DFT results

formula, symmetry, case, theory, remark, net moment [μB/atom]
CoPt₆In, P4/mmm, (001) in-plane biaxial strain of -1%, DFT-PBEsol, not the ground state, 0.40